Simulation summary

formula; symmetry; functional; remark; formation energy [eV/atom]
Fr4Na4Te3Se; I4mm, No. 107; r2SCAN+D4; doubtful: it includes the strain energy of another functional's geometry; -1.21
Na2InGaS4; I-42m, No. 121; DFT (LDA); -; -0.95
SrPdO3; C2/m, No. 12; DFT (LDA); doubtful: it includes the strain energy of another functional's geometry; -1.74
D019 Ti3In; P6_3/mmc, No. 194; DFT (LDA); doubtful: it includes the strain energy of another functional's geometry; -0.18
TaSi5C4Ge2; P3m1, No. 156; r2SCAN-L; -; 0.21
SrLaNb2O6; I-42m, No. 121; DFT (r2SCAN); -; -3.05
HfTiN2O; I4mm; DFT-PBEsol; -; -2.11
NbTiVSi6; Fmm2, No. 42; N12; -; -0.68
CsInS2; R-3m; DFT-PBEsol; -; -0.91
Cs2SeI4; I4/mmm, No. 139; PET-MAD-S 1.6 (machine-learned potential); -; -1.16
Zr2AuGa; Cmmm, No. 65; rev-vdW-DF2; doubtful: it includes the strain energy of another functional's geometry; -0.57
Mo6As5P; P-62m, No. 189; WC; -; -0.35